[mTASK] AuInZr (space group Cmcm, #63): average DOS within approximately ±0.2 eV of the Fermi level = 0.368 states/eV per atom
[DFT-LDA] Cu4LaPd (space group F-43m, #216), on the lattice of LaPt4Pd: average DOS within approximately ±0.2 eV of the Fermi level = 0.698 states/eV per atom
[hybrid DFT (HSE06)] PbPd7 (space group I4/mmm, #139): average DOS within approximately ±0.2 eV of the Fermi level = 0.667 states/eV per atom
[MS-B86bl] Mn (space group R-3m, #166), +2% biaxial strain in the (0001) plane: average DOS within approximately ±0.2 eV of the Fermi level = 1.382 states/eV per atom, Fermi velocity averaged over the Fermi surface = 2.798 10⁵ m/s, strain energy = 12.02 meV/atom, average in-plane stress (σ_xx + σ_yy)/2 (tensile > 0) = 10.06 GPa
[DFT (r2SCAN)] NbPt2 (space group Cmcm, #63): average DOS within approximately ±0.2 eV of the Fermi level = 0.451 states/eV per atom, isotropically averaged Drude plasma energy = 4.347 eV, directionally averaged resistivity–mean free path product = 14.68 10⁻¹⁶ Ω m²
[hybrid DFT (HSE06)] C3Ta5Ti (space group P3m1, #156): average DOS within approximately ±0.2 eV of the Fermi level = 0.346 states/eV per atom
[PBEsol+SOC] Cu3Ga (space group Fm-3m, #225): average DOS within approximately ±0.2 eV of the Fermi level = 0.268 states/eV per atom
[LDA (VWN)] Au2HgSeSnTe3 (space group Cm, #8): average DOS within approximately ±0.2 eV of the Fermi level = 0.169 states/eV per atom
[HSE06+D3(BJ)] In3Te4 (space group R-3m, #166), +1% biaxial strain in the (0001) plane, other dimensions held: average DOS within approximately ±0.2 eV of the Fermi level = 0.175 states/eV per atom, strain energy = 2.095 meV/atom, average in-plane stress (σ_xx + σ_yy)/2 (tensile > 0) = 1.148 GPa
[vdW-DF-cx] IrSc2Zn (space group Fm-3m, #225): average DOS within approximately ±0.2 eV of the Fermi level = 0.560 states/eV per atom, Fermi velocity averaged over the Fermi surface = 5.113 10⁵ m/s
[WC+SOC] FeZn (space group Pm-3m, #221): average DOS within approximately ±0.2 eV of the Fermi level = 1.005 states/eV per atom, Fermi velocity averaged over the Fermi surface = 3.007 10⁵ m/s, maximum local spin moment = 2.297 Bohr magnetons
[mBEEF] GaHf4InNb4 (space group Cmmm, #65): average DOS within approximately ±0.2 eV of the Fermi level = 0.906 states/eV per atom